With DFT-HSE06, we obtain for a B-on-C substitution paired with a Be-on-Si substitution in 4H-silicon carbide (P6_3mc) (lowest-energy structure taken separately for each charge) (remark: not checked against measurements) a relaxation volume (charge -2, Fermi level at the valence band top) of 4.1 Å³, a relaxation volume (charge -2, Fermi level at the conduction band bottom) of 3.4 Å³, a slope of the formation energy with tensile biaxial strain in the (001) plane (charge -2, Fermi level at the valence band top) of -25 meV/%, a slope of the formation energy with tensile strain under uniaxial stress along [100] (charge -2, Fermi level at the valence band top, minimum over orientations) of -39 meV/% and a slope of the formation energy with tensile strain under uniaxial stress along [100] (charge -2, Fermi level at the valence band top, maximum over orientations) of 4 meV/%.
With DFT-r2SCAN, we obtain for Au on Si's site next to interstitial H in diamond cubic Si (Fd-3m) (in its lowest form at each charge) (remark: the spin is unsure) a relaxation volume (charge 0) of 6.3 Å³, a slope of the formation energy with tensile biaxial strain in the (001) plane (charge 0, minimum over orientations) of -103 meV/%, a slope of the formation energy with tensile biaxial strain in the (001) plane (charge 0, maximum over orientations) of -21 meV/%, a slope of the formation energy with tensile strain under uniaxial stress along [110] (charge 0, minimum over orientations) of -87 meV/% and a slope of the formation energy with tensile strain under uniaxial stress along [110] (charge 0, maximum over orientations) of -3 meV/%.
Calculations on I interstitial migration in PtAl2 (platinum dialuminide) (Fm-3m) (I on a Pt site with the Pt atom pushed out at rest, highest saddle for 3D diffusion, I coordinated by 4 Pt and 4 Al, host Al displaced from lattice sites) with DFT-r2SCAN (remark: rough, from a coarse k-mesh) yield a relaxation volume of 22.4 Å³.
Calculations on a Ca interstitial defect in argutite (germania) (most stable configuration on the diffusion path) with DFT-r2SCAN (remark: a rival form or path lies close; not checked against measurements) yield a relaxation volume (charge +2, Fermi level at the valence band top) of 25.5 Å³ and a relaxation volume (charge +2, Fermi level at the conduction band bottom) of 41.9 Å³.
With DD-r2SCAN, we obtain for a Ti-on-Zn substitution in zinc-blende ZnS (F-43m) (lowest-energy structure taken separately for each charge) (remark: not checked against measurements) a relaxation volume (charge +1, Fermi level at the valence band top) of 8.7 Å³, a relaxation volume (charge +1, Fermi level at the conduction band bottom) of 18.6 Å³, a slope of the formation energy with tensile biaxial strain in the (001) plane (charge +1, Fermi level at the valence band top, minimum over orientations) of -42 meV/%, a slope of the formation energy with tensile biaxial strain in the (001) plane (charge +1, Fermi level at the valence band top, maximum over orientations) of -21 meV/%, a slope of the formation energy with tensile strain under uniaxial stress along [110] (charge +1, Fermi level at the valence band top, minimum over orientations) of -21 meV/% and a slope of the formation energy with tensile strain under uniaxial stress along [110] (charge +1, Fermi level at the valence band top, maximum over orientations) of -11 meV/%.
With DFT-PBEsol, we obtain for interstitial Be in rutile SnO2 (P42/mnm) (in the lowest form on its migration path) (remark: not checked against measurements) a relaxation volume (charge +2, Fermi level at the valence band top) of 3.4 Å³ and a relaxation volume (charge +2, Fermi level at the conduction band bottom) of 20.6 Å³.
With DD-r2SCAN, we obtain for a Nb-on-Hf substitution paired with a Sc-on-Hf substitution in baddeleyite-type hafnia (lowest-energy structure taken separately for each charge) (remark: not checked against measurements) a relaxation volume (charge +1, Fermi level at the valence band top) of -2.8 Å³ and a relaxation volume (charge +1, Fermi level at the conduction band bottom) of -1.6 Å³.
With DFT-r2SCAN, we obtain for interstitial F in CoSi2 (Fm-3m) (most stable site, F next to 2 Si, host Co displaced off the lattice sites) (remark: rough, from a coarse k-mesh) a relaxation volume of 10.8 Å³.
Calculations on an Al interstitial defect in InP (indium phosphide) (most stable configuration on the diffusion path) with DFT-r2SCAN (remark: a rival form or path lies close; this method missed its lab check) yield a relaxation volume (charge +1, Fermi level at the valence band top) of 23.0 Å³ and a relaxation volume (charge +1, Fermi level at the conduction band bottom) of 36.6 Å³.